Simulation summary

At the r²SCAN level, Sb on C's site in 4H-SiC (P63mc) (on the 2b site with 4 Si neighbours at a mean 1.88 Å) shows a distance from the Sb atom to its nearest neighbour, Si (charge +1) of 2.30 Å, a displacement of the Sb atom from the lattice site (charge +1) of 0.01 Å, a distance from the Sb atom to its nearest neighbour, Si (charge 0) of 2.32 Å and a displacement of the Sb atom from the lattice site (charge 0) of 0.04 Å.